DFT results

α-Al2O3 in R-3c, Ga on Al's site next to interstitial H, net spin 0 μB at charge -1 and 1 μB at charge -2 by HSE06 + one-dimensional multiphonon theory (remark: from an extrapolated curve; such values missed their lab check badly, and real capture can be far faster) -> σn(T = 300 K) for direct multiphonon capture of an electron at a defect of charge -1 1.9e-20 cm², σn(T = 150 K) for direct multiphonon capture of an electron at a defect of charge -1 7.7e-23 cm², σn(T = 450 K) for direct multiphonon capture of an electron at a defect of charge -1 4.4e-19 cm², nonradiative electron capture coefficient at 300 K, direct multiphonon emission, for a center initially in charge state -1 3.7e-13 cm³/s, activation energy of the electron capture cross-section near 300 K, charge state -1 0.21 eV